Simulation summary

La2FeAlO6 in R-3, #148, -1.6% biaxial strain in the (0001) plane
functional: PBEsol
strain along the (0001) plane normal: 1.225 %

TiMoAlC in P-3m1, #164, +1% biaxial strain in the (0001) plane
functional: PBEsol
strain along the (0001) plane normal: -0.668 %

Pb5SiC2 in P3m1, #156, +1.5% biaxial strain in the (0001) plane
functional: PBEsol
strain along the (0001) plane normal: -0.645 %

NiAs-type AlP in P63/mmc, +1% biaxial strain in the (0001) plane
functional: PBEsol
strain along the (0001) plane normal: -0.652 %

Hf3Ta2S6Se4 in P3m1, #156, -1.2% biaxial strain in the (0001) plane
functional: PBE+D3(BJ)
strain along the (0001) plane normal: 0.487 %

ScFe3Mn3Sn6 in P6mm, -0.75% biaxial strain in the (0001) plane
functional: PBE
strain along the (0001) plane normal: 0.317 %

ordered WSe1.75Te0.25 in P3m1, #156, -3.6% biaxial strain in the (0001) plane
functional: PBE+D3(BJ)
strain along the (0001) plane normal: 1.462 %

ordered Ta0.5Nb0.5Co2 in P-6m2, #187, +1.6% biaxial strain in the (0001) plane
functional: PBE
strain along the (0001) plane normal: -1.176 %

Nb4CN3 in P3m1, #156, -0.75% biaxial strain in the (0001) plane
functional: PBE
strain along the (0001) plane normal: 0.609 %

ScCu3Se3 in R-3, #148, -1.5% biaxial strain in the (0001) plane
functional: r²SCAN
strain along the (0001) plane normal: 0.977 %

Co3NiSi4 in R3, #146, +3% biaxial strain in the (0001) plane
functional: PBE
strain along the (0001) plane normal: -2.031 %

4H-silicon carbide in P6_3mc, #186, +3.6% biaxial strain in the (0001) plane
functional: PBE
strain along the (0001) plane normal: -0.630 %

10H-zinc sulfide, +0.8% biaxial strain in the (0001) plane
functional: r²SCAN
strain along the (0001) plane normal: -0.437 %

Li2TaNbO6 in R-3, #148, +1.6% biaxial strain in the (0001) plane
functional: PBEsol
strain along the (0001) plane normal: -1.138 %

6H-CdI2 in P-3m1, -3% biaxial strain in the (0001) plane
functional: PBE+D3(BJ)
strain along the (0001) plane normal: 2.246 %

Co3Pd2Ni2 in R3m, #160, +0.8% biaxial strain in the (0001) plane
functional: PBE
strain along the (0001) plane normal: -0.535 %

ordered SnS1.25Se0.75 in P3m1, #156, -1% biaxial strain in the (0001) plane
functional: PBE+D3(BJ)
strain along the (0001) plane normal: 0.805 %

CdZnSSe in P3m1, #156, -1% biaxial strain in the (0001) plane
functional: PBE
strain along the (0001) plane normal: 0.698 %

MoReS2Se2 in P-6m2, #187, +1.6% biaxial strain in the (0001) plane
functional: PBE+D3(BJ)
strain along the (0001) plane normal: -1.398 %

Pt2NiCu3 in P-3m1, #164, +1% biaxial strain in the (0001) plane
functional: PBE
strain along the (0001) plane normal: -0.849 %

CuZnSe2 in R3m, #160, -1% biaxial strain in the (0001) plane
functional: r²SCAN
strain along the (0001) plane normal: 0.848 %

IrCo3 in P-6m2, -2% biaxial strain in the (0001) plane
functional: PBEsol
strain along the (0001) plane normal: 1.263 %

ordered Cd0.2Zn0.8Se in R3m, #160, -1.5% biaxial strain in the (0001) plane
functional: PBEsol
strain along the (0001) plane normal: 1.071 %

TaNb2C3 in P-6m2, #187, -1.2% biaxial strain in the (0001) plane
functional: PBEsol
strain along the (0001) plane normal: 0.365 %

ordered Ge0.5Si0.5N in R3m, #160, -1% biaxial strain in the (0001) plane
functional: PBE+D3(BJ)
strain along the (0001) plane normal: -0.028 %

TaSnSe4 in P-3m1, #164, +3% biaxial strain in the (0001) plane
functional: PBE+D3(BJ)
strain along the (0001) plane normal: -1.918 %

4H-BaSrMn2O6, +2% biaxial strain in the (0001) plane
functional: PBEsol
remark: not the ground state
strain along the (0001) plane normal: -0.987 %

Hf4C3N in R-3m, #166, -0.5% biaxial strain in the (0001) plane
functional: PBE
strain along the (0001) plane normal: 0.255 %

ordered Sr0.5Ca0.5F2 in R-3m, #166, +1.5% biaxial strain in the (0001) plane
functional: PBEsol
strain along the (0001) plane normal: -1.392 %

SnSi11 in R3, +4.5% biaxial strain in the (0001) plane
functional: LDA
strain along the (0001) plane normal: -1.445 %

Ta2NbN3 in P-6, #174, -0.5% biaxial strain in the (0001) plane
functional: PBEsol
strain along the (0001) plane normal: 0.238 %